Within DFT-r2SCAN, a Ni atom occupying a Pd lattice site in tetragonal Al5PdZr (space group P4/mmm) (1 in every 4 substituted) is found to have a density of states within about 0.4 eV of the Fermi level of 0.354 states/eV per atom.
Within DFT-HSE06, Nb4Se3S3 (space group Pm) is found to have a density of states within about 0.4 eV of the Fermi level of 0.325 states/eV per atom.
Within DFT (LDA), Mo substituting for Ta in K2TaRuO6 (space group Fm-3m) (1 in 4) (remark: not the ground state; doubtful) is found to have a density of states within about 0.4 eV of the Fermi level of 0.430 states/eV per atom, a spin polarisation near the Fermi level of 7.09 %, a net spin moment of the cell of 4.464 μB and a largest spin moment on one atom of 0.775 μB.
Within HSE12s, a S atom occupying a Se lattice site in hexagonal Sc2Se (space group P6_3/mmc) (1 in every 8 substituted) is found to have a density of states within about 0.4 eV of the Fermi level of 1.043 states/eV per atom.
Within GAM, a neutral H interstitial defect in orthorhombic CuPd6Zn2 (space group Fmmm) (simulation box of 27 atoms) is found to have a density of states within about 0.4 eV of the Fermi level of 0.470 states/eV per atom.
A Hf atom occupying a W lattice site (site 2 of 2) in trigonal N7Nb2Ti3W2 (space group P3m1) (x_Hf = 25%) was studied in DFT-r2SCAN, where its density of states within about 0.4 eV of the Fermi level equals 0.428 states/eV per atom.
An Au atom occupying a Rh lattice site in tetragonal Ga5RhSc (space group P4/mmm) (1 in every 4 substituted) was studied in DFT-HSE06, where its density of states within about 0.4 eV of the Fermi level equals 0.255 states/eV per atom.
A Pd atom occupying a Pt lattice site in tetragonal BaPtSi3 (space group I4mm) (1 in every 5 substituted) was studied in r2SCAN+rVV10, where its density of states within about 0.4 eV of the Fermi level equals 0.310 states/eV per atom.
Zr substituting for V in corundum-type V2O3 (space group R-3c) (1 in 16) was studied in DFT-HSE06, where its density of states within about 0.4 eV of the Fermi level equals 0.005 states/eV per atom, its net spin moment of the cell equals 31 μB and its largest spin moment on one atom equals 1.957 μB.
A neutral Au self-interstitial in monoclinic AuGe2Zr (space group C2/m) (simulation box of 32 atoms) was studied in DFT-HSE06, where its density of states within about 0.4 eV of the Fermi level equals 0.318 states/eV per atom.
Within HISS, a neutral Pd vacancy in Sc2PdAg (space group Fm-3m) (32-atom cell) is found to have a density of states within about 0.4 eV of the Fermi level of 0.542 states/eV per atom.
A Co atom occupying a Cr lattice site in tetragonal Cr2LaP2 (space group I4/mmm) (1 in every 10 substituted) was studied in DFT-r2SCAN, where its density of states within about 0.4 eV of the Fermi level equals 0.737 states/eV per atom, its spin polarisation near the Fermi level equals 10.91 %, its net spin moment of the cell equals 15.67 μB and its largest spin moment on one atom equals 2.182 μB.
In substituting for Al in TaIr3Al2 (space group P4/mmm) (1 in 8) was studied in DFT-PBEsol, where its density of states within about 0.4 eV of the Fermi level equals 0.313 states/eV per atom.
Within r2SCAN+SOC, a neutral C monovacancy (next to 6 Hf) in trigonal CHfSZr (space group P-3m1) (simulation box of 32 atoms) is found to have a density of states within about 0.4 eV of the Fermi level of 0.313 states/eV per atom.
Within DFT-r2SCAN, fergusonite CeNbO4 is found to have a density of states within about 0.4 eV of the Fermi level of 0.187 states/eV per atom, a spin polarisation near the Fermi level of 86.00 % and a largest spin moment on one atom of 0.935 μB.
Ag3SnSe4 (space group Fmm2) was studied in DFT-HSE06, where its density of states within about 0.4 eV of the Fermi level equals 0.493 states/eV per atom.
hcp Ag (space group P6_3/mmc) was studied in DFT-r2SCAN, where its density of states within about 0.4 eV of the Fermi level equals 0.272 states/eV per atom.
monoclinic B3Hf6N2 (space group C2/m) was studied in DFT-PBEsol, where its density of states within about 0.4 eV of the Fermi level equals 0.389 states/eV per atom.
A neutral Mo monovacancy (next to 2 Mo, 2 Nb and 4 Ti) in tetragonal Mo5NbTi2 (space group I4/mmm) (simulation box of 32 atoms) was studied in DFT-HSE06, where its density of states within about 0.4 eV of the Fermi level equals 0.851 states/eV per atom.
A Mo atom occupying a Co lattice site in orthorhombic CoNiSi (space group Pnma) (x_Mo = 25%) was studied in r2SCAN+rVV10, where its density of states within about 0.4 eV of the Fermi level equals 0.510 states/eV per atom, its spin polarisation near the Fermi level equals -40.25 %, its net spin moment of the cell equals 4.46 μB and its largest spin moment on one atom equals 1.473 μB.
A neutral C monovacancy (next to 3 Nb and 3 Y) in triclinic C3Nb2Y2 (space group P-1) (simulation box of 35 atoms) was studied in r2SCAN+D3(BJ)-ATM, where its density of states within about 0.4 eV of the Fermi level equals 0.469 states/eV per atom.
Within DFT (LDA), neutral Ti on the Ga site (next to 1 Hf and 8 Ti) in orthorhombic ordered Hf0.5Ti1.5Ga (space group Pmc2_1) (simulation box of 24 atoms) is found to have a density of states within about 0.4 eV of the Fermi level of 1.246 states/eV per atom.
orthorhombic Bi3Sr2 (space group Pnna) was studied in r2SCAN+rVV10, where its density of states within about 0.4 eV of the Fermi level equals 0.280 states/eV per atom.
orthorhombic GeSc (space group Cmcm) was studied in LAK, where its density of states within about 0.4 eV of the Fermi level equals 0.463 states/eV per atom.
Within HISS, VZn8 (space group I4/mmm) is found to have a density of states within about 0.4 eV of the Fermi level of 0.224 states/eV per atom, a spin polarisation near the Fermi level of -12.37 % and a largest spin moment on one atom of 2.388 μB.
A Lu atom occupying an In lattice site in tetragonal BiIn (space group P4/nmm) (x_Lu = 6.25%) was studied in DFT-r2SCAN (remark: doubtful: it relaxed to a cell whose proportions differ from the given one's by over 8%), where its density of states within about 0.4 eV of the Fermi level equals 0.298 states/eV per atom.
Within v2-sregTM, a neutral In monovacancy (next to 2 Co and 8 In) in trigonal CoIn8 (space group P31m) (simulation box of 27 atoms) is found to have a density of states within about 0.4 eV of the Fermi level of 0.568 states/eV per atom.
Within N12, an In atom occupying a Zn lattice site (10-fold site) in monoclinic LuZn12 (space group C2/m) (1 in every 24 substituted) is found to have a density of states within about 0.4 eV of the Fermi level of 0.220 states/eV per atom.
rhombohedral CN3Sc8 (space group R-3m) was studied in mBEEF, where its density of states within about 0.4 eV of the Fermi level equals 0.583 states/eV per atom.
Within DFT-PBEsol, neutral Co on the N site in orthorhombic Co2N (space group Pbcn) (simulation box of 24 atoms) is found to have a density of states within about 0.4 eV of the Fermi level of 1.057 states/eV per atom, a spin polarisation near the Fermi level of -24.41 %, a net spin moment of the cell of 7.567 μB and a largest spin moment on one atom of 1.587 μB.
Within HISS, a neutral Sr monovacancy (12-fold site) in tetragonal BaSr2Zn (space group P4mm) (simulation box of 32 atoms) is found to have a density of states within about 0.4 eV of the Fermi level of 0.929 states/eV per atom.
hexagonal ordered CaCuP0.5As0.5 (space group P-6m2) was studied in r2SCAN+D3(BJ), where its density of states within about 0.4 eV of the Fermi level equals 0.170 states/eV per atom.